Simulation summary

Within DFT (PBEsol), In4GaB3Al2Sb10 (space group C2) is found to have a mixing enthalpy with respect to C2221 In2Ga2AlSb5 and C2221 In2B2AlSb5 of -15.88 meV/atom. Within DFT (PBE), Ti substituting for Hf in HfZr2N3 (space group Pmmn) (1 in 4) is found to have a DOS within ~0.4 eV of EF of 0.343 states/eV per atom. SbGe2 (space group P2, No. 3) was studied in DFT (PBE), where its ΔHf equals 0.2 eV per atom. Within PBE+D3(BJ), an ultrathin sheet of SnPtSe4 (space group C2/c, No. 15) (2 layers) is found to have an energy of cleavage of 0.5 J m-2. ordered Sb2Se0.25S2.75 (space group Pm, No. 6) was studied in PBE+D3(BJ), where its density ρ equals 4.934 g/cm^3, its average nearest-neighbour interatomic distance equals 2.551 Å, its lattice constant a equals 10.93 Å, its b equals 3.853 Å, its unit-cell edge length c equals 11.23 Å and its conventional unit cell angle β equals 90.20 deg. Within r²SCAN+D3(BJ), a neutral In vacancy (next to 1 In and 3 Se) in In2SeS (space group Pmn21) (32-atom cell, from the pure elements) (remark: doubtful: it includes the strain energy of another functional's geometry) is found to have an E_f of 3.2 eV. An ultrathin sheet of ordered TaSnSe2.5S1.5 was studied in WC, where its vacuum work function equals 5.3 eV. Within SevenNet-l3i5 (machine-learned potential), a neutral As-on-Ga antisite (site 3 of 4) in Ga2AlPAs2 (space group Pm) (24-atom cell, from the pure elements) is found to have an E_f of 1.3 eV. The (110) surface of CoCuAl (space group F-43m) (9.7 Å film) was studied in DFT (PBE) (remark: doubtful: it includes the strain energy of another functional's geometry), where its γ_surf equals 1.3 J m-2. Within DFT (PBEsol), Hf3N4 (space group I41/amd, No. 141) is found to have a lattice constant a of 6.355 Å and a unit-cell edge length c of 8.978 Å. Within hybrid DFT (HSE06), Ge_As (next to 1 Ga and 3 In) in ordered In0.5Ga0.5As (space group P3m1, No. 156) (1 in 18) (remark: doubtful) is found to have a cell spin magnetic moment of 2.991 μB. B3 BeTe was studied in PBE+D3(BJ)+SOC, where its V/N equals 22 Å3/atom. Within PBE+D3(BJ), an ultrathin sheet of ordered Zr0.5Ti0.5Se1.5Te0.5 (space group Pm, No. 6) (1 layer) is found to have an energy of cleavage of 0.5 J m-2. Experiment gives bulk TiS3 (P21/m) a band gap of 1.3 eV. Within PBE+D3(BJ), an ultrathin sheet of TiS3 (space group P21/m, No. 11) (1 layer) is found to have a calculated bandgap of 0.3 eV. Within SevenNet-l3i5 (machine-learned potential), MgZn4O5 (space group Cm) is found to have a V/N of 12 Å3/atom. a VPtNi(0 1 0) slab (space group Imm2, No. 44) (7.3 Å film) was studied in DFT (PBE), where its vacuum work function equals 4.5 eV. Within PBE+D3(BJ), In_Sn (site 2 of 2) in ordered ZrSnS3.5Se0.5 (space group P3m1, No. 156) (1 in 6) (remark: doubtful: the moment doesn't fit the electron count, so bands are partly filled on this k-mesh) is found to have a cell spin magnetic moment of 0.869 μB and a maximum local spin moment of 0.069 μB. Te_Se in TiSSe (space group P3m1, No. 156) (1 in 9) was studied in PBE+D3(BJ), where its DOS within ~0.4 eV of EF equals 0.302 states/eV per atom. SnSi2Ge3 (space group Imm2) was studied in PET-OMat-S (machine-learned potential), where its bulk modulus K equals 60 GPa. Within LAK, YLuHf4Zr2 (space group Pmm2, No. 25) (remark: doubtful: it includes the strain energy of another functional's geometry) is found to have a mixing enthalpy with respect to P-6m2 LuHf2Zr and P-6m2 YHf2Zr of 1.194 meV/atom. Within GLLB-SC, W2Mo2Se6TeS (space group P3m1) is found to have an effective mass of electrons of 0.68 mₑ. Within CHGNet 0.3.0+D3(BJ) (machine-learned potential), an ultrathin sheet of Sb2Te3 (space group R-3m, No. 166) (2 layers) is found to have an energy of cleavage of 0.4 J m-2. Within PBE+D3, neutral V_In (site 1 of 3) in ordered In1.5Ga0.5O3 (space group R3, No. 146) (40-atom cell) is found to have a cell spin magnetic moment of 3 μB and a maximum local spin moment of 0.470 μB. Within DFT (r2SCAN), a thin (110)-oriented layer of ordered PtCd0.5Zn0.5 (about 8 Å thick, with In for the outermost Cd) is found to have a DOS within ~0.2 eV of EF of 0.456 states/eV per atom. Within DFT (PBEsol), an orthorhombic PbF2(0 1 0) slab (5.8 Å film) is found to have a VBM depth below vacuum of 6.1 eV. An ultrathin sheet of SnPbPt2S3Se5 was studied in PET-OMat-S (machine-learned potential), where its highest phonon frequency at q = 0 for the cell used in the calculation equals 304.0 1/cm and its enthalpy of mixing from the two-dimensional end members Sn2Pt2S3Se5 and Pb2Pt2S3Se5 of the same structure type equals 0.668 meV/atom. Within DFT-LDA, Ta_Nb in NbWS3Te (space group P3m1, No. 156) (1 in 4) (remark: doubtful: it includes the strain energy of another functional's geometry) is found to have a ΔE_sub of 0.2 eV. NaScHgCd (space group P4mm, No. 99) was studied in DFT (PBE), where its DOS within ~0.4 eV of EF equals 0.705 states/eV per atom. A neutral H interstitial in alpha-Zr (space group P63/mmc) (36-atom cell) was studied in DFT (PBE), where its DOS within ~0.4 eV of EF equals 1.071 states/eV per atom. Within DFT (r2SCAN), Zr3NbMo2N6 (space group Cm, No. 8) is found to have a mean Mo–neighbor distance (6 nearest neighbors) of 2.298 Å. Within PBE+D3(BJ), an ultrathin sheet of ordered In0.5Ga0.5S (space group R3m, No. 160) (3 layers) is found to have an average nearest-neighbour interatomic distance of 2.446 Å, a vertical height h between the lowest and highest atoms of 20.74 Å and an average spacing between adjacent layers of 7.898 Å. an α-Sn(0 0 1) slab (space group Fd-3m, No. 227) (13.1 Å film, hydrogen-capped) was studied in DFT (PBE), where its EA equals 4.4 eV.